Ni2Si (Pnma), randomly placed Ni atoms on Si sites, 6.2 per 100 lattice sites, or 19% of the Si sites, begun with parallel moments / r2SCAN on PBEsol geometries (remark: this functional tends to overestimate metals' moments) / mean absolute local magnetic moment: 0.06 Bohr magnetons / largest absolute magnetic moment on any atom: 0.64 Bohr magnetons
VSi₂ (P6₂22, #180), chemical (antisite) disorder, long-range order parameter S = 0.76 (S = 1 fully ordered, S = 0 fully random), ferromagnetic starting moments / r2SCAN on PBEsol geometries (remark: this functional tends to overestimate metals' moments) / mean absolute local magnetic moment: 0.02 Bohr magnetons / largest absolute magnetic moment on any atom: 0.82 Bohr magnetons
TiSi (Pnma, #62), vacancies created by randomly removing Si atoms, 24% Si-site defects, equivalent to 12.0 in every 100 lattice sites, spins initialized ferromagnetically / PBEsol (remark: the lattice partly rebuilt itself on relaxing; a cell changed shape, which a film might not allow; not fully relaxed; relaxed without spin) / mean absolute local magnetic moment: 0.00 Bohr magnetons / largest absolute magnetic moment on any atom: 0.15 Bohr magnetons
RuAl (Pm3̄m, #221), chemical (antisite) disorder, long-range order parameter S = 0.51 (S = 1 fully ordered, S = 0 fully random), ferromagnetic starting moments / PBEsol (remark: relaxed without spin) / mean absolute local magnetic moment: 0.01 Bohr magnetons / largest absolute magnetic moment on any atom: 1.07 Bohr magnetons